First-principles data

tetragonal hafnium oxide [P4₂/nmc], ε_biaxial = -2%, strain plane (001)
functional: GGA-PBEsol
lattice constant a: 3.481 Å
lattice constant c: 5.202 Å